formula  space group  system  theory  remark  result
S1 Si1  Cmc21  negative charge carriers (e⁻)  HSE06 + spin-orbit coupling  -  maximum PF/τ at 300 K 6.8 ×10¹⁰ W/(m K² s); maximum PF/τ at 600 K 18 ×10¹⁰ W/(m K² s); maximum PF/τ at 900 K 30 ×10¹⁰ W/(m K² s)
La1 N1 O1 Sr1  Pmma  at T = 300 K  r2SCAN meta-GGA  -  lattice contribution to the thermal conductivity parallel to a 15 W/m·K; κL along b 8.8 W/m·K; κL along c 8.1 W/m·K
Cl1 Cu3 S3 Te1  R3m  -  r2SCAN meta-GGA  -  copper phonon band centre 103 cm-1; tellurium phonon band centre 114 cm-1; sulfur phonon band centre 254 cm-1; chlorine phonon band centre 167 cm-1
Cu1 O5 Ti1 Zr1  P212121  -  r2SCAN meta-GGA  -  dω/dP of the highest-frequency phonon 2.3 cm-1/GPa; Grüneisen parameter of the highest-frequency mode 0.48; lowest mode Grüneisen parameter γi, excluding modes below 50 cm-1 -1.15; bulk modulus (K) 154 GPa
NASICON-type MnTi4(PO4)6  -  at T = 300 K  r2SCAN+U  -  cubic force at classical thermal amplitudes (% of harmonic) 13; percentage share of four-phonon interactions in the scattering of heat-conducting phonons 26; percentage of κ_lat carried by phonon coherences 40
NASICON-type CsHf2(PO4)3  -  -  r2SCAN meta-GGA  -  total (electronic + ionic) dielectric constant 8.7
Ga1 Ge1 H1 Sr1  P3m1  -  r2SCAN meta-GGA  -  electron polaron coupling constant α 0.318; binding energy of the electron polaron 13 meV; electron polaron mass 0.28 mₑ; hole Fröhlich parameter αh 0.315; h⁺ polaron binding energy 13 meV; polaron mass for holes 0.45 mₑ
Al2SiO  I-42d  holes  r2SCAN + spin-orbit coupling  The undoped crystal's own electrons and holes change the coefficient by 10 μV/K or more up to 10²⁰ per cm³ at 300 K, up to 10²¹ at 600 K and up to 10²¹ at 900 K, and the second set's often at heavier doping and lower temperature too. Those values hang on the overlap, and on giving electrons and holes the same relaxation time. r2SCAN can close a real gap. HSE06 gives these bands no gap  Seebeck coefficient (1e+18 cm⁻³ doping, 900 K) 27 μV/K; Seebeck coefficient (1e+19 cm⁻³ doping, 900 K) 29 μV/K; Seebeck coefficient (1e+20 cm⁻³ doping, 900 K) 38 μV/K; Seebeck coefficient (1e+21 cm⁻³ doping, 900 K) 65 μV/K
Ag1 Br5 Pb2  C2/c  -  r2SCAN+rVV10 and r2SCAN  -  hole Fröhlich parameter αh 5.11; h⁺ polaron binding energy 86 meV; average LO phonon energy 16 meV
Ca1 Hf1 La2 O6  R3  -  r2SCAN meta-GGA  -  maximum thickness-shear electromechanical coupling coefficient k² 6.0 %; maximum effective transverse piezoelectric stress constant of a clamped thin film 0.46 C m⁻²; max. energy harvesting FoM 1.0 GPa
As1 Sb1 Sn1 Zn1  R3m  at T = 600 K  r2SCAN+rVV10  -  lattice thermal conductivity κL of an individual 100 nm crystallite along the a axis 3.5 W/m·K; lattice thermal conductivity along the b axis within a single 100 nm grain 3.5 W/m·K; single-grain lattice thermal conductivity κl (c axis, 100 nm grain) 1.7 W/m·K
Rb3Cr(OH)6  R-3c  -  r2SCAN+U and HSE06  has imaginary modes  ε_inf 2.51; index of refraction (n) 1.58; birefringence 0.034; optical reflectivity at photon energies below Eg 0.051; electronic polarizability 16.2 Å³ per formula unit; highest polar LO phonon frequency 3786 cm-1